r2SCAN+rVV10 predicts that a (001)-oriented surface of ordered Cd0.5Zn0.5Cl2 (P-42m) has an ionization energy of 8.12 eV.